Simulation summary

Task: estimate the MACE-MPA-0 (machine-learned potential) result for La4Pd3Rh (P-1) (+1% biaxial strain in the (001) plane).
Answer: total energy per atom referenced to zero strain 1.133 meV atom⁻¹ and direction-averaged in-plane stress σip (positive for tension) 0.712 GPa

Task: estimate the PET-OMat-S (machine-learned potential) result for Cd5SSeTe3 (R3m) (+1.5% biaxial strain in the (0001) plane).
Answer: total energy per atom referenced to zero strain 3.111 meV atom⁻¹ and direction-averaged in-plane stress σip (positive for tension) 1.003 GPa